Simulation summary

We ran LAK on r2SCAN geometries on a Ga atom (bonded to 5 O; 3.94 Å from the defect) at an O vacancy holding one H (charge +1; as H on metal; the missing O was bonded to 2 In and 1 Ga; nearest metals Ga at 1.9 Å, In at 2.1 Å, In at 2.7 Å, In at 3.5 Å and In at 3.6 Å) in InGaZnO4 (amorphous) (remark: such values missed their lab check; a learned potential made the glass) and found that its C_Q (e²qQ/h) of ⁷¹Ga is -13.5 MHz.

When the recoil ejection of SiCl from the surface of surface obtained by adding 3.4 HCl units per nm² to clean Si(100) with p(2×2) dimer buckling (kick along the outward normal to the group SiCl as a whole, which has 3 Si-Si bonds to the surface and whose Si lies 1.95 Å below the highest atom, 1.18 nm² cell at 0 K, one trajectory after a recoil of 10.13 eV) is calculated with r2SCAN molecular dynamics, the m(SiCl) within the atomic spheres at t = 111.53 fs is 0.17 μ_B and the m(SiCl) within the atomic spheres at t = 142.33 fs is 0.28 μ_B.

When Os_{Si} in beta-Si3N4 (net spin 2 μB at charge -4 and 1 μB at charge -5, in a metastable form at charge -4) is calculated with DFT-HSE06 (remark: one charge is never the lowest (negative U); an unsure charge correction; such values missed their lab check), the 0 K emission peak width (FWHM) for capture of a CBM electron by the -4 charge state is 0.52 eV and the emission bandwidth at 0 K for hole capture by a center of charge -5 is 0.50 eV.

When the gas-phase reaction NiI2 + SiH4 → NiHI + SiH3I is calculated with ωB97M(2)//PBE0-D3(BJ) (remark: not checked against measurements), the reaction enthalpy change, ΔH_rxn (298 K) is 103.6 kJ mol⁻¹.